DFT results

DFT-r2SCAN run on InGaZnO₄ quenched into the amorphous state at 270 K ps⁻¹, O atom (bonded to 1 In and 2 Ga; 3.97 Å from the defect) at interstitial H (charge -1; as H on metal; nearest metals In at 1.8 Å, Zn at 2.1 Å, In at 2.8 Å, Ga at 3.1 Å and Zn at 3.3 Å) (remark: not checked against measurements; a learned potential made the glass; usually not the lowest form at this charge; includes a lasting rearrangement of the glass; without the cell's charged background, about 0.2 eV higher per unit of positive charge; with the core hole its sign may differ) finished: initial-state O 1s binding-energy shift (relative to its element's mean in the defect-free film) = -0.03 eV, initial-state O 1s binding-energy shift (relative to the same atom without the defect) = -0.01 eV